Simulation summary

zircon-type HfSiO4, Mn_Hf, charge 0, spin 3/2, about C2v symmetry, nucleus: O with 1 Si at 1.65 Å, 1 Mn at 1.92 Å and 1 Hf at 2.37 Å, 1.92 Å from the atom with the most spin, mean of 2 alike; DD-PBE0 on HSE06 geometries; ¹⁷O hyperfine coupling (Axx + Ayy + Azz)/3: 3.00 MHz; ¹⁷O dipolar hyperfine coupling T (A∥ = a_iso + 2T): 3.19 MHz; eQV_zz/h at the ¹⁷O nucleus: -5.45 MHz; integrated spin magnetization in the atom's Voronoi volume: -0.006 electrons
corundum (Al2O3), (La_Al–Y_Al) defect complex, charge +1, spin 1/2, about C1 symmetry, nucleus: O with 2 Al at 1.88 to 1.95 Å, 1 O at 2.12 Å, 1 La at 2.20 Å and 1 Y at 2.26 Å, 2.12 Å from the atom with the most spin; hybrid DFT (HSE06); ¹⁷O hyperfine coupling (Axx + Ayy + Azz)/3: -75.0 MHz; ¹⁷O dipolar hyperfine coupling T (A∥ = a_iso + 2T): -70.1 MHz; eQV_zz/h at the ¹⁷O nucleus: -6.70 MHz; EFG asymmetry parameter η: 0.57; integrated spin magnetization in the atom's Voronoi volume: 0.414 electrons; s-orbital spin population in the atom's PAW sphere: 0.012 electrons
MgO (Fm-3m, no. 225), (Ga_Mg–Ti_Mg) defect complex, charge -1, spin 1, about C2v symmetry, nucleus: O with 4 Mg at 1.90 to 2.11 Å and 1 Ti at 2.16 Å, 2.16 Å from the atom with the most spin, mean of 2 alike; hybrid DFT (HSE06); ¹⁷O hyperfine coupling (Axx + Ayy + Azz)/3: 0.92 MHz; ¹⁷O dipolar hyperfine coupling T (A∥ = a_iso + 2T): -2.37 MHz; eQV_zz/h at the ¹⁷O nucleus: 2.01 MHz; EFG asymmetry parameter η: 0.11; integrated spin magnetization in the atom's Voronoi volume: 0.044 electrons; l = 1 component of the spin population in the atom's PAW sphere: 0.015 electrons
β-Ga2O3, Ag_Ga, charge -1, spin 1/2, on the Ga site with 6 O at a mean 2.00 Å, about C1 symmetry, nucleus: O with 3 Ga at 1.85 to 2.07 Å and 1 Ag at 2.14 Å, 2.14 Å from the atom with the most spin; PBEsol on HSE06 geometries; ¹⁷O hyperfine coupling (Axx + Ayy + Azz)/3: -46.8 MHz; ¹⁷O dipolar hyperfine coupling T (A∥ = a_iso + 2T): -22.2 MHz; eQV_zz/h at the ¹⁷O nucleus: -2.02 MHz; integrated spin magnetization in the atom's Voronoi volume: 0.138 electrons
hexagonal La2O3 (P-3m1), Ge on La's site, charge -2, spin 1/2, about C1 symmetry, nucleus: O with 5 La at 2.39 to 2.81 Å, 3.43 Å from the atom with the most spin; r²SCAN on HSE06 geometries (remark: this charge is never the stable one; in a test radical the isotropic part was over 25% off the all-electron value); ¹⁷O hyperfine coupling (Axx + Ayy + Azz)/3: -10.7 MHz; ¹⁷O dipolar hyperfine coupling T (A∥ = a_iso + 2T): -2.73 MHz
monoclinic ZrO2 (P21/c), C on O's site next to Si on Zr's site, charge +3, spin 1/2, on the O site with 3 Zr at a mean 2.09 Å, about C1 symmetry, nucleus: O with 1 C at 1.33 Å and 2 Zr at 2.13 to 2.35 Å, 1.33 Å from the atom with the most spin; r²SCAN on HSE06 geometries (remark: in a test radical the isotropic part was over 25% off the all-electron value); ¹⁷O hyperfine coupling (Axx + Ayy + Azz)/3: -25.7 MHz; ¹⁷O dipolar hyperfine coupling T (A∥ = a_iso + 2T): -20.0 MHz
quartz (SiO2) (P3221, no. 154), (Al_Si–Hf_Si) defect complex, charge 0, spin 1/2, about C1 symmetry, nucleus: O with 1 Si at 1.62 Å and 1 Al at 1.73 Å, 2.38 Å from the atom with the most spin; r²SCAN on HSE06 geometries (remark: HSE06, which gave the structure, may spread the hole too far; in a test radical the isotropic part was over 25% off the all-electron value); ¹⁷O hyperfine coupling (Axx + Ayy + Azz)/3: -47.4 MHz; ¹⁷O dipolar hyperfine coupling T (A∥ = a_iso + 2T): -48.5 MHz
anatase (TiO2), (Mg_Ti–N_O) defect complex, charge 0, spin 1/2, about Cs symmetry, nucleus: O with 1 N at 1.36 Å and 3 Ti at 2.06 to 2.60 Å, 1.36 Å from the atom with the most spin; PBEsol on HSE06 geometries; ¹⁷O hyperfine coupling (Axx + Ayy + Azz)/3: -14.4 MHz; ¹⁷O dipolar hyperfine coupling T (A∥ = a_iso + 2T): -52.8 MHz; eQV_zz/h at the ¹⁷O nucleus: -9.34 MHz; integrated spin magnetization in the atom's Voronoi volume: 0.307 electrons
ordered Hf0.5Zr0.5O2 (Pc, no. 7), Mn_Hf, polar orthorhombic phase, Hf and Zr in alternate (001) planes, charge -2, spin 5/2, about C1 symmetry, nucleus: O with 2 Zr at 2.07 to 2.20 Å, 1 Hf at 2.15 Å and 1 Mn at 2.34 Å, 2.34 Å from the atom with the most spin; PBEsol on HSE06 geometries; ¹⁷O hyperfine coupling (Axx + Ayy + Azz)/3: -5.71 MHz; ¹⁷O dipolar hyperfine coupling T (A∥ = a_iso + 2T): -1.14 MHz; eQV_zz/h at the ¹⁷O nucleus: -1.49 MHz; integrated spin magnetization in the atom's Voronoi volume: 0.044 electrons
monoclinic HfO2, (Zr_Hf–Zr_Hf) defect complex, charge -1, spin 1/2, about C1 symmetry, nucleus: O with 2 Hf at 2.00 to 2.10 Å and 1 Zr at 2.09 Å, 2.09 Å from the atom with the most spin; r²SCAN on HSE06 geometries (remark: in a test radical the isotropic part was over 25% off the all-electron value); ¹⁷O hyperfine coupling (Axx + Ayy + Azz)/3: -5.11 MHz; ¹⁷O dipolar hyperfine coupling T (A∥ = a_iso + 2T): -3.42 MHz
cubic Y2O3 (Ia-3), vacancy of O next to a vacancy of Y, charge -2, spin 1/2, on the Y site with 6 O at a mean 2.28 Å, about C1 symmetry, nucleus: O with 4 Y at 2.25 to 2.30 Å, 6.26 Å from the atom with the most spin; r²SCAN on HSE06 geometries (remark: in a test radical the isotropic part was over 25% off the all-electron value); ¹⁷O hyperfine coupling (Axx + Ayy + Azz)/3: -10.8 MHz; ¹⁷O dipolar hyperfine coupling T (A∥ = a_iso + 2T): -1.73 MHz
zinc-blende GaAs, (O_As–Se_As) defect complex, charge +1, spin 1/2, about Cs symmetry, nucleus: O with 3 Ga at 2.01 to 2.02 Å, part of the defect, 2.98 Å from the atom with the most spin; r²SCAN on HSE06 geometries (remark: this charge is never the stable one; in a test radical the isotropic part was over 25% off the all-electron value); ¹⁷O hyperfine coupling (Axx + Ayy + Azz)/3: -101 MHz; ¹⁷O dipolar hyperfine coupling T (A∥ = a_iso + 2T): -7.95 MHz
InGaZnO4 (P2/m, no. 10), (Li_Zn–Mg_Zn) defect complex, Ga and Zn ordered in rows, charge +1, spin 1, about Cs symmetry, nucleus: O with 1 Ga at 1.92 Å, 1 Li at 1.99 Å and 1 Zn at 2.04 Å, with the most spin, mean of 2 alike; DD-PBE0 on HSE06 geometries; ¹⁷O hyperfine coupling (Axx + Ayy + Azz)/3: -25.0 MHz; ¹⁷O dipolar hyperfine coupling T (A∥ = a_iso + 2T): -63.7 MHz; eQV_zz/h at the ¹⁷O nucleus: -13.8 MHz; integrated spin magnetization in the atom's Voronoi volume: 0.845 electrons
α-quartz GeO2 (P3121), F on O's site next to Si on Ge's site, charge 0, spin 1/2, about C1 symmetry, nucleus: O with 2 Ge at 1.74 to 1.77 Å, 1.77 Å from the atom with the most spin; hybrid DFT (HSE06) (remark: this charge is never the stable one); ¹⁷O hyperfine coupling (Axx + Ayy + Azz)/3: -84.2 MHz; ¹⁷O dipolar hyperfine coupling T (A∥ = a_iso + 2T): -19.3 MHz; eQV_zz/h at the ¹⁷O nucleus: -6.83 MHz; EFG asymmetry parameter η: 0.69; integrated spin magnetization in the atom's Voronoi volume: 0.116 electrons; s-orbital spin population in the atom's PAW sphere: 0.010 electrons
rutile SnO2 (P42/mnm, no. 136), Mn_Sn, charge +1, spin 2, about C2v symmetry, nucleus: O with 1 Mn at 2.05 Å and 2 Sn at 2.25 Å, 2.05 Å from the atom with the most spin; hybrid DFT (HSE06); ¹⁷O hyperfine coupling (Axx + Ayy + Azz)/3: -13.5 MHz; ¹⁷O dipolar hyperfine coupling T (A∥ = a_iso + 2T): -32.0 MHz; eQV_zz/h at the ¹⁷O nucleus: -12.1 MHz; EFG asymmetry parameter η: 0.26; integrated spin magnetization in the atom's Voronoi volume: 0.858 electrons; s-orbital spin population in the atom's PAW sphere: 0.013 electrons
wurtzite ZnO, (Ga_Zn–N_O) defect complex, charge +1, spin 1/2, about Cs symmetry, nucleus: O with 4 Zn at 1.94 to 2.03 Å, 3.16 Å from the atom with the most spin; PBEsol on HSE06 geometries; ¹⁷O hyperfine coupling (Axx + Ayy + Azz)/3: -4.81 MHz; ¹⁷O dipolar hyperfine coupling T (A∥ = a_iso + 2T): -9.59 MHz; eQV_zz/h at the ¹⁷O nucleus: -0.84 MHz; integrated spin magnetization in the atom's Voronoi volume: 0.058 electrons